Computed values

crystal & space group & system & method & remark & result & experiment \\
\hline
cubic yttrium sesquioxide & Ia$\bar{3}$, no. 206 & temperature: 300 & r²SCAN & - & lattice thermal conductivity along c at 300 K by the Boltzmann equation in r2SCAN 13.30 W/(m K) & thermal conductivity 13.4 W/(m K) (single crystal, undoped) \\
mercury monoxide (HgO) & P6$_3$/mmc, no. 194 & - & r²SCAN+D4 & without spin-orbit coupling & calculated band gap 0.0 eV & HgO (Pnma): band gap 2.15 eV (300 K) \\
AgCu$_2$TaTe$_4$ & P$\bar{4}$2m, no. 111 & temperature: 600, bands: hse06, carriers: electrons, doping: 19 & strained cells' levels (r²SCAN, without spin-orbit coupling) & - & electrons' deformation potential 1.8 eV & - \\
Al$_6$Ni$_5$O$_{14}$ & P$\bar{1}$, no. 2 & - & HSE & - & free path beyond which half of the heat is carried at 300 K by the Boltzmann equation in HSE06 86.3 nm; share of the heat-carrying phonons' scattering that is by four-phonon collisions at 300 K by the Boltzmann equation in HSE06 4.0 % & - \\
Ta2W3Si10 & C2/m & - & r²SCAN, with independent particles & - & film's extinction coefficient k at 365 nm 2.61; film's refractive index n at 365 nm 4.27 & - \\
cerium oxyselenide (Ce$_2$O$_2$Se) & P$\bar{3}$m1, no. 164 & temperature: 300 & Boltzmann equation in PET-OMat, on a structure that the potential relaxed and DFT didn't & - & mean lattice thermal conductivity at 300 K by the Boltzmann equation in a learned potential 6.36 W/(m K); lattice thermal conductivity in its best direction at 300 K by the Boltzmann equation in a learned potential 6.54 W/(m K); lattice thermal conductivity in its worst direction at 300 K by the Boltzmann equation in a learned potential 6.01 W/(m K); ratio of the best direction's lattice thermal conductivity to the worst's at 300 K by the Boltzmann equation in a learned potential 1.09; mean lattice thermal conductivity with one isotope of each element at 300 K by the Boltzmann equation in a learned potential 6.45 W/(m K); mean width of the phonons, as a share of their frequency, at 300 K by the Boltzmann equation in a learned potential 2.20 % & - \\
CaGeLi$_2$SnTe$_4$ & Cm, no. 8 & - & r²SCANh & - & calculated least direct gap 1.46 eV; calculated band gap with spin-orbit coupling 1.36 eV; density 4.90 g/cm³; energy above competing phases 59 meV/atom & - \\
rock-salt nickelous oxide & - & temperature: 300 & Boltzmann equation in r²SCAN+U & - & mean width of the phonons, as a share of their frequency, at 300 K by the Boltzmann equation in r2SCAN+U 1.30 %; share of the lattice thermal conductivity that is tunnelling between modes at 300 K by the Boltzmann equation in r2SCAN+U 0.00 % & - \\